Computed values

When BeIn<sub>2</sub>Se<sub>4</sub> [I-42m, no. 121] (temperature: 300 K) is calculated with r2SCAN+rVV10, the 3rd-order/2nd-order force ratio in percent for thermal displacements with classical statistics is 18, the percentage contribution of four-phonon processes to the scattering of heat-carrying phonons is 10 and the coherence contribution to lattice thermal conductivity in percent is 1.